Relaxed structures from a DFT study of the gas-phase oxidative addition Ir(Me-amd)(CO) + H2O → IrH(Me-amd)(OH)(CO); Me-amd: N,N'-dimethylacetamidinate

They can include metastable forms and fragments. Learned potentials proposed many of the starting structures.

A free molecule (5 C, 11 H, 1 Ir, 2 N and 2 O atoms, singlet), relaxed in ωB97X-D3(BJ):
21
pbc="F F F"
Ir 0.373 0.607 -1.503
C -1.236 1.957 1.029
H -0.633 2.444 1.818
H -2.162 1.57 1.491
H -1.518 2.725 0.295
N -0.501 0.927 0.341
C -0.163 -0.264 0.827
C -0.583 -0.78 2.171
H -0.4 -0.014 2.939
H -1.663 -0.998 2.169
H -0.043 -1.694 2.448
N 0.57 -0.89 -0.078
C 0.984 -2.266 -0.094
H 0.361 -2.864 -0.783
H 0.925 -2.726 0.906
H 2.027 -2.34 -0.44
C 1.16 -0.078 -3.029
O 1.667 -0.552 -3.944
H 1.81 0.838 -1.008
O -0.569 2.119 -2.311
H -0.404 2.277 -3.245

The reactants' complex (5 C, 11 H, 1 Ir, 2 N and 2 O atoms, singlet), relaxed in ωB97X-D3(BJ):
21
pbc="F F F"
Ir -0.494 0.86 1.211
C -0.022 1.792 -1.795
H 0.335 1.374 -2.749
H -1.044 2.178 -1.949
H 0.621 2.651 -1.535
N -0.004 0.82 -0.74
C 0.324 -0.46 -0.779
C 0.78 -1.239 -1.979
H 0.07 -2.055 -2.181
H 1.76 -1.697 -1.775
H 0.862 -0.614 -2.876
N 0.181 -0.982 0.437
C 0.424 -2.368 0.744
H -0.236 -3.053 0.178
H 0.231 -2.537 1.813
H 1.47 -2.671 0.548
C -0.998 2.591 1.397
O -1.31 3.709 1.448
O -0.856 0.297 3.279
H -0.315 0.882 3.829
H -1.777 0.521 3.475
